formula	space group	system	theory	remark	result
NaLiCr2F8	Immm	-	HSEsol	-	maximum local spin moment 2.387 μ_B
Fe2P-type Pt₂Ge	P-62m, hexagonal	(10-10) slab, film 17.6 angstroms in thickness	DFT-PBE	doubtful: it includes the strain energy of another functional's geometry	surface energy γ 1.3 J/m^2